Within r2SCAN+rVV10, the band of the O-H stretch of weakly hydrogen-bonded OH bonded to Si (the higher in wavenumber of 2 such; 2 modes per cell) at the reacting site after the step O-MoOCl3* + H → O-MoOCl2* + HCl (earlier: MoOCl4 binds at O-H and loses Cl as HCl) on α-cristobalite SiO2(101) with 4.9 single silanols per nm² (1.6 nm² cell) (remark: such values missed their lab check in r2SCAN+rVV10; the product may have lower forms; rough for a hydrogen-bonded group) is found to have a ν$_{anh}$ (Morse estimate) of 3563 cm-1.